HSE06 on r2SCAN geometries gives an O atom (bonded to 2 Ga and 1 Zn; 3.14 Å from the defect) at interstitial H (charge -1; as a hydroxyl; nearest metals Zn at 2.6 Å, Zn at 2.6 Å, In at 2.7 Å, Ga at 2.8 Å and Ga at 3.1 Å) in amorphous InGaZnO4 with a low mass density of 4.75 g cm⁻³ (remark: such values missed their lab check; a learned potential made the glass; metals trap two of the electrons, and in HSE06 such forms are almost never as stable as charge +1) a C_Q (e²qQ/h) of ¹⁷O of -4.57 MHz.